Task: estimate the PBEsol result for interfacial diffusion of Mn at the Cu(111)/Mo(110) coincidence interface (matched at 10:8 surface cells, rotated by 5.3°, Mo strained by 0.3% and -1.7%) (remark: the same calculation in r2SCAN missed its lab check; an idealized interface).
Answer: substitutional Mn energy relative to the most stable Mn site there 0.00 eV and excess energy of the Mn_Cu–V_Cu defect complex over the most favorable Mn state there 1.05 eV